Crystal & System & Functional & Si-P Wiberg bond order (bond to the leaving group) & Intrinsic atomic orbital charge on the central Si [e] & Intrinsic atomic orbital charge on the leaving P [e] \\
\hline
second transition state in the aqueous oxidation of the Si-P bond of Si(OH)3-PH2 (a cluster model of phosphorus-doped silicon) by HO2⁻ & 3 further explicit waters, etchant at 1 mol/L, multistep oxidation; at this point: Si-P breaks & ωB97M-V/SMD//B3LYP-D4 & 0.29 & 1.83 & -0.63 \\